Computed values

crystal & symmetry & system & method & remark & result \\
\hline
tetragonal HfCo2Si2(100) slab & I4/mmm, no. 139 & 5.5 Å film & DFT (PBE) & - & surface energy 2.65 J/m² \\
rhombohedral ordered Zn0.5Hg0.5Te(11-20) slab & R3m, no. 160 & 4.5 Å film & DFT (PBE) & - & E_vac − E_VBM 5.27 eV \\
trigonal NiFeMn & P3m1, no. 156 & - & DFT (PBEsol) & - & ΔHf 0.01 eV per atom \\
InAlGa4As6 & P3m1 & - & DFT (PBEsol) & doubtful: the gap is so narrow that the bands may be inverted & directional harmonic mean hole mass ⟨1/mh*⟩⁻¹ 0.086 m₀ \\